First-principles data

r2SCAN+U predicts that monoclinic UTlK2Br8 in P2/m has a sizes of spin moments (with spin-orbit coupling, Tl) of 0.19 μB and a sizes of spin moments (with spin-orbit coupling, U) of 1.81 μB.
DFT (r2SCAN) predicts that orthorhombic NpMnCuS4 in Imma has a sizes of spin moments (with spin-orbit coupling, Mn) of 3.89 μB, a sizes of spin moments (with spin-orbit coupling, Np) of 2.77 μB and a net spin moment (with spin-orbit coupling) of 6.88 μB per formula unit.
r2SCAN+U predicts that monoclinic UTl2Br4F2 in C2/m has a sizes of spin moments (with spin-orbit coupling, U) of 1.49 μB and a net spin moment (with spin-orbit coupling) of 1.90 μB per formula unit.
r2SCAN+rVV10 predicts that KMgCrTe3 in P21/m has a sizes of spin moments (with spin-orbit coupling, Cr) of 3.26 μB and a net spin moment (with spin-orbit coupling) of 3.01 μB per formula unit.
r2SCAN+rVV10 predicts that monoclinic VBi2Na3Se6 in C2/m has a sizes of spin moments (with spin-orbit coupling, V) of 1.93 μB and a net spin moment (with spin-orbit coupling) of 1.99 μB per formula unit.
r2SCAN+rVV10 predicts that orthorhombic MnFr2Se2 in Ibam has a sizes of spin moments (with spin-orbit coupling, Mn) of 4.21 μB.
DFT (r2SCAN) gives tetragonal Ga3Ir4V in I4/mmm a sizes of spin moments (with spin-orbit coupling, V) of 0.24 μB and a net spin moment (with spin-orbit coupling) of 0.21 μB per formula unit.
DFT (r2SCAN) predicts that monoclinic CoHfSc in C2/m has a sizes of spin moments (with spin-orbit coupling, Co) of 0.92 μB.
r2SCAN+U predicts that Ba2SrPuO6 in P21/c has a sizes of spin moments (with spin-orbit coupling, Pu) of 1.94 μB.
r2SCAN+rVV10 predicts that TlCeMgS3 in Pnma has a sizes of spin moments (with spin-orbit coupling, Ce) of 0.98 μB and a net spin moment (with spin-orbit coupling) of 0.99 μB per formula unit.
DFT (r2SCAN) gives orthorhombic Pu2KO7 in Cmmm a sizes of spin moments (with spin-orbit coupling, Pu) of 1.24 μB and a net spin moment (with spin-orbit coupling) of 2.69 μB per formula unit.
r2SCAN+U predicts that PbMoP2O8 in C2/c has a sizes of spin moments (with spin-orbit coupling, Mo) of 1.05 μB.